DFT results

| Formula | Symmetry | Case | Theory | Remark | Highest optical phonon frequency at Γ [cm⁻¹] |
|---|---|---|---|---|---|
| La$_{2}$ScAlO$_{6}$ | R-3, rhombohedral | constrained to the Y$_{2}$ScAlO$_{6}$ lattice | PBEsol | without LO-TO splitting | 785 |